Calculated properties

According to GGA-PBEsol, a neutral Li vacancy (3-fold site) in Li8PbO6 [R-3] (30-atom cell, from the pure elements) has a ΔEf of 4.23 eV.
According to vdW-DF-C09, the (11-20) surface of TiHfC [R3m, No. 160] (4.7 Å film) has a specific surface energy of 3.27 J m⁻².
At the r²SCAN+rVV10 level, WNbSe2Te2 [P-6m2, No. 187] shows a modulus of rigidity (Hill average) of 10.80 GPa, a Young's modulus (Voigt–Reuss–Hill average) of 29.71 GPa, an elastic stiffness c11 of 77.00 GPa, an elastic stiffness c12 of 66.30 GPa, an elastic stiffness c13 of 19.61 GPa and an elastic stiffness c33 of 40.95 GPa.
At the PET-OMat-S (machine-learned potential) level, Ga2InP2As [Imm2, No. 44] shows a V/N of 23.5 A^3/atom.
According to GGA-PBEsol, VTi2HfO8 [P2/m, No. 10] has a largest local magnetic moment (spin contribution) of 0.953 Bohr magnetons.
According to GGA-PBEsol, hafnium germanate [Cmmm, No. 65] has a mean clamped-ion dielectric constant of 4.648 and a direction-averaged n(0) of 2.156.
At the PBE0@PBE level, the (11-20) surface of AlInSb2 [R3m, No. 160] (6.8 Å film) shows a calculated band gap Eg of 1.26 eV.
At the SCAN level, the (100) surface of barium monosilicide [Cmcm, No. 63] (9.9 Å film) shows an average DOS within approximately ±0.2 eV of the Fermi level of 0.693 states/eV per atom.
According to vdW-DF-C09, tantalum(IV) sulfide [R-3m, No. 166] has an average DOS within approximately ±0.4 eV of the Fermi level of 0.442 states/eV per atom.
According to LDA, NbZr3C4 [R-3m, No. 166] has an average DOS within approximately ±0.2 eV of the Fermi level of 0.275 states/eV per atom.
At the PET-OMAD-S+D3(BJ) (machine-learned potential) level, In3Ga5Te2Se2S4 [P3m1] shows a V/N of 24.2 A^3/atom.
According to GGA-PBEsol, Al2Ni [Immm, No. 71] has a V/N of 13.1 A^3/atom.